ωB97M-V//ωB97X-D3(BJ) gives gaseous SiCl2(OH) (name: dichloro(hydroxo)silicon) a Si 3p character of the orbital vacated on vertical ionization of 30 %, a Si 3s character of the orbital vacated on vertical ionization of 28 %, a Cl 3p character of the orbital vacated on vertical ionization of 26 %, an O 2p character of the orbital vacated on vertical ionization of 10 %, a proportion of the orbital vacated on vertical ionisation lying outside the occupied shells of the free atoms of 6 % and a √⟨r²⟩ of the orbital emptied upon vertical ionization of 1.8 Å.